1. Zr3Se (space group Pnma), dilute F substitutional on Se (F_Se): r2SCAN meta-GGA heat of solution at saturation 1.79 eV, change of volume -0.9 Å³ per solute atom
2. awaruite (FeNi3), Y in dilute solid solution: r2SCAN meta-GGA (remark: it replaces Fe) heat of solution at saturation 1.86 eV, change of volume 12.5 Å³ per solute atom
3. fluorite-type CoSi2 (space group Fm-3m), dilute Mn solute: r2SCAN meta-GGA (remark: it replaces Co) heat of solution at saturation 0.88 eV, change of volume 4.5 Å³ per solute atom, solute moment 1.8 μB
4. LaB2C2 (space group P4/mbm), Ag in dilute solid solution: r2SCAN meta-GGA (remark: it replaces La) heat of solution at saturation 2.74 eV, change of volume -2.5 Å³ per solute atom
5. L10 MnIr (space group P4/mmm), dilute Al solute: r2SCAN meta-GGA (remark: it replaces Mn) heat of solution at saturation 0.21 eV, change of volume 1.2 Å³ per solute atom
6. Y8CoIn3 (space group P6_3mc), Si in dilute solid solution: r2SCAN meta-GGA (remark: it replaces Co) heat of solution at saturation 0.61 eV, change of volume 6.3 Å³ per solute atom
7. Chevrel-phase SrMo6S8, Zr in dilute solid solution: r2SCAN meta-GGA (remark: it replaces Mo) heat of solution at saturation 0.68 eV, change of volume 5.5 Å³ per solute atom
8. La3HfBi5 (space group P63/mcm), dilute Sn solute: r²SCAN+rVV10 (remark: it replaces Bi) heat of solution at saturation 0.31 eV, change of volume -2.3 Å³ per solute atom
9. Y5Sn3 (space group P63/mcm), dilute Al solute: r2SCAN meta-GGA (remark: it replaces Sn) heat of solution at saturation -0.03 eV, change of volume -2.5 Å³ per solute atom
10. Sc4GeS2 (space group Cmcm), P in dilute solid solution: r2SCAN meta-GGA (remark: it replaces Ge) heat of solution at saturation 0.04 eV, change of volume -4.1 Å³ per solute atom
11. A15 Mo3Ge, Y in dilute solid solution: r2SCAN meta-GGA (remark: it replaces Mo) heat of solution at saturation 2.55 eV, change of volume 8.7 Å³ per solute atom
12. Ba2Mn3Sb2O2 (space group I4/mmm), dilute F substitutional on O (F_O): r2SCAN meta-GGA heat of solution at saturation 1.02 eV, change of volume 5.6 Å³ per solute atom
13. NiCu7 (space group Fm-3m), V in dilute solid solution: r2SCAN meta-GGA (remark: it replaces Cu) heat of solution at saturation 1.30 eV, change of volume 3.1 Å³ per solute atom, solute moment 1.5 μB
14. Ir3Si (space group I4/mcm), P in dilute solid solution: r2SCAN meta-GGA (remark: it replaces Si) heat of solution at saturation 0.56 eV, change of volume 0.0 Å³ per solute atom
15. Ru9Zn7Sb8 (space group Fm-3m), W in dilute solid solution: r2SCAN meta-GGA (remark: it replaces Sb) heat of solution at saturation 0.24 eV, change of volume -5.4 Å³ per solute atom
16. NiPd2Te2 (space group Ibam), Cu in dilute solid solution: r2SCAN meta-GGA (remark: it replaces Pd) heat of solution at saturation 0.45 eV, change of volume -0.3 Å³ per solute atom
17. Hf5Te4 (space group I4/m), Zn in dilute solid solution: r2SCAN meta-GGA (remark: it replaces Hf) heat of solution at saturation 1.06 eV, change of volume -6.7 Å³ per solute atom
18. pyrochlore yttrium iridate, S in dilute solid solution: r2SCAN meta-GGA (remark: it replaces Ir) heat of solution at saturation 4.30 eV, change of volume -8.1 Å³ per solute atom
19. W3Fe3N (space group Fd-3m), Ga in dilute solid solution: r2SCAN meta-GGA (remark: it replaces Fe) heat of solution at saturation -0.14 eV, change of volume 2.0 Å³ per solute atom
20. Co2AlSi2 (space group P-3m1), Ti in dilute solid solution: r2SCAN meta-GGA (remark: it replaces Al) heat of solution at saturation 1.15 eV, change of volume 3.1 Å³ per solute atom
21. dimolybdenum carbide (space group P-31m), Pd in dilute solid solution: r2SCAN meta-GGA (remark: it replaces Mo) heat of solution at saturation 1.34 eV, change of volume 0.8 Å³ per solute atom
22. C54-titanium disilicide, Ge in dilute solid solution: r2SCAN meta-GGA (remark: it replaces Si) heat of solution at saturation 0.32 eV, change of volume 2.6 Å³ per solute atom
23. Cu3Ti-type Cu3Sn, Si in dilute solid solution: r2SCAN meta-GGA (remark: it replaces Sn) heat of solution at saturation 0.36 eV, change of volume -8.8 Å³ per solute atom
24. V5Se4 (space group C2/m), Ni in dilute solid solution: r2SCAN meta-GGA (remark: it replaces V) heat of solution at saturation 1.65 eV, change of volume -3.8 Å³ per solute atom, solute moment 0.8 μB